First-principles data

formula; space group; case; method; remark; result
Hf4GaAsN2; P-6m2, hexagonal; neutral antisite Ga on the Hf sublattice (site 2 of 2), 32-atom cell; HSE06; -; density of electronic states g(E) within roughly 0.4 eV on either side of the Fermi level 0.274 states/eV per atom
Ba-Ca-In-Al compound Ba4CaInAl5; P-6m2, hexagonal; -; GGA-PBEsol; -; density of electronic states g(E) within roughly 0.4 eV on either side of the Fermi level 0.627 states/eV per atom
Cu3PSe4; P-43m; neutral Se-on-P antisite, 32-atom cell; GGA-PBEsol; -; density of electronic states g(E) within roughly 0.4 eV on either side of the Fermi level 0.406 states/eV per atom
Rh-In compound RhIn5; Pmma, orthorhombic; Tl on the In site (site 2 of 4), 1 in 20; r2SCAN+SOC; -; density of electronic states g(E) within roughly 0.4 eV on either side of the Fermi level 0.341 states/eV per atom
ZrTi4NbN6 (zirconium titanium niobium nitride); P2/m, monoclinic; neutral Ti-site vacancy (site 1 of 2), 24-atom cell; vdW-DF-cx; -; density of electronic states g(E) within roughly 0.4 eV on either side of the Fermi level 0.362 states/eV per atom
PtNiSi (platinum nickel silicide); P4/nmm, tetragonal; In on the Si site, 1 in 8; r2SCAN+SOC; -; density of electronic states g(E) within roughly 0.4 eV on either side of the Fermi level 0.192 states/eV per atom
Nb-Fe-Rh compound Nb6FeRh; Pm-3, cubic; Ru on the Rh site, 1 in 4; GGA-PBEsol; doubtful: the average over energy may be far from the value at the Fermi level itself, and can even change the other way; density of electronic states g(E) within roughly 0.4 eV on either side of the Fermi level 0.852 states/eV per atom
BaIr2O6 (barium iridium oxide); P-31m, trigonal; -; BLYP; -; density of electronic states g(E) within roughly 0.4 eV on either side of the Fermi level 0.601 states/eV per atom
Sr-La-Au-In compound SrLaAuIn; F-43m, cubic; -; r2SCAN+SOC; -; density of electronic states g(E) within roughly 0.4 eV on either side of the Fermi level 0.630 states/eV per atom
Y2ScAs2 (yttrium scandium arsenide); P4/mbm, tetragonal; neutral Sc-site vacancy, 30-atom cell; HSE06; -; density of electronic states g(E) within roughly 0.4 eV on either side of the Fermi level 0.481 states/eV per atom
Ru-Pt-Ni-Al compound Ru2PtNiAl4; R-3m, rhombohedral; neutral antisite Ni on the Al sublattice (next to 6 Al, 1 Ni, 3 Pt and 4 Ru), 32-atom cell; r²SCAN; doubtful: the average over energy may be far from the value at the Fermi level itself, and can even change the other way; density of electronic states g(E) within roughly 0.4 eV on either side of the Fermi level 0.368 states/eV per atom
BiRu2AlO6 (bismuth ruthenium aluminum oxide); R3, rhombohedral; neutral Ru-site vacancy (site 2 of 2), 40-atom cell; r²SCAN; -; "density of electronic states g(E) within roughly 0.4 eV on either side of the Fermi level 0.263 states/eV per atom; spin polarization near the Fermi level -82.64 %; total spin moment per cell 10 μ_B; largest local magnetic moment (spin contribution) 1.107 μ_B"
ZrV2WC2 (zirconium vanadium tungsten carbide); Pmma, orthorhombic; -; r2SCAN+SOC; -; density of electronic states g(E) within roughly 0.4 eV on either side of the Fermi level 0.466 states/eV per atom
Ti-Mo-Ir-Ag compound TiMo5IrAg; Pmm2, orthorhombic; -; r2SCAN+rVV10+SOC; -; density of electronic states g(E) within roughly 0.4 eV on either side of the Fermi level 0.923 states/eV per atom
MoCrC2; P63/mmc; Co substituting for Cr, 12.5% Co; LDA; -; density of electronic states g(E) within roughly 0.4 eV on either side of the Fermi level 0.544 states/eV per atom
Ca-La compound Ca3La2; R-3m, rhombohedral; neutral Ca-site vacancy (next to 9 Ca and 3 La), 35-atom cell; LDA; -; density of electronic states g(E) within roughly 0.4 eV on either side of the Fermi level 1.367 states/eV per atom
Zr3AlC2 MAX phase; P63/mmc, hexagonal; O on the C site, 6.25% O; HSE06; -; density of electronic states g(E) within roughly 0.4 eV on either side of the Fermi level 0.223 states/eV per atom
Fe2Si; P-3m1; Cu substituting for Fe (next to 3 Fe and 5 Si), 1 in 24; r²SCAN; doubtful; "density of electronic states g(E) within roughly 0.4 eV on either side of the Fermi level 0.465 states/eV per atom; spin polarization near the Fermi level 23.85 %; total spin moment per cell 24.3 μ_B; largest local magnetic moment (spin contribution) 2.795 μ_B"
Ag-Zn-In-Ga compound Ag4Zn4In3Ga; P3m1, trigonal; -; r²SCAN; -; "density of electronic states g(E) within roughly 0.4 eV on either side of the Fermi level 0.325 states/eV per atom; maximum zone-centre phonon frequency ω_max of the modelled cell 174.9 cm⁻¹; mixing energy relative to AgZnGa and AgZnIn in the P3m1 structure 4.408 meV per atom"
MgLu2B6 (magnesium lutetium boride); P6/mmm, hexagonal; -; AM05; -; density of electronic states g(E) within roughly 0.4 eV on either side of the Fermi level 0.264 states/eV per atom
B2 PdCu; -; Mg on the Pd site, 1 in 16; HSE06; -; density of electronic states g(E) within roughly 0.4 eV on either side of the Fermi level 0.217 states/eV per atom
SrRh6SiAs3; P-6m2, hexagonal; neutral antisite As on the Rh sublattice (12-fold site), 33-atom cell; r²SCAN; -; density of electronic states g(E) within roughly 0.4 eV on either side of the Fermi level 0.440 states/eV per atom
YPt5As; P4/mmm; -; HSE06; -; density of electronic states g(E) within roughly 0.4 eV on either side of the Fermi level 0.186 states/eV per atom
Nb3Cu; P4/nmm; neutral O interstitial, 32-atom cell; GGA-PBEsol; -; density of electronic states g(E) within roughly 0.4 eV on either side of the Fermi level 0.754 states/eV per atom